Simulation summary

When the reaction [C4H9O3P]H* + Ru(EtCp)(dmpd) → [C4H9O3P]Ru(EtCp)* + Hdmpd (Ru(EtCp)(dmpd) = (2,4-dimethylpentadienyl)(ethylcyclopentadienyl)ruthenium) at a full inhibitor layer of butylphosphonic acid (bound by BuPO3H2 + OH* → PC4H10O3* + H2O; 3.4 per nm²), less one molecule per cell, on amorphous SiO2 surface with an OH density of 4.1 nm⁻² (1.45 nm² surface unit cell, gas-phase pressure of 10 Pa) is calculated with transition-state theory on r²SCAN+rVV10 (remark: not checked against measurements; from a constrained structure, not a true saddle; one patch of a glass that a learned potential made; the slab has a lower form; with estimated vibrations), the Arrhenius parameter E_a for the rate constant from the adsorbed state at 250 °C is 0.85 eV, the base-10 logarithm of the Arrhenius A factor for reaction from the adsorbed precursor state in s⁻¹ at 250 °C is 13.4, the base-10 logarithm of the unimolecular rate constant from the adsorbed state in s⁻¹ at 250 °C is 5.2, the log10 of the reverse rate constant in s⁻¹ at 250 °C is 2.6 and the log10 of the reaction probability at 250 °C is -6.5.